Computed values

TiN(111), with a full layer of NH in the places of the next N versus amorphous SiO2 with 4.1 OH per nm², initial uptake of HfCl4 after the inhibitor (dimethylamino)trimethylsilane (100 Pa; a layer with a one-molecule gap in each cell wherever it stays), under 10 Pa of precursor
functional: transition-state theory on optB88-vdW//r2SCAN+rVV10 (no better than guessing on published processes)
remark: r2SCAN+rVV10 missed its lab check on sticking probabilities; first steps on ideal surfaces, not a film's selectivity; one patch of a glass that a learned potential made; the slab has a lower form; this approach missed its lab check on selectivity; uptake on SiO2 may be too high
log10 of the uptake rate on NH-covered TiN over that on SiO2 (150 °C): 0.4
log10 of the uptake rate on NH-covered TiN over that on SiO2 (250 °C): 1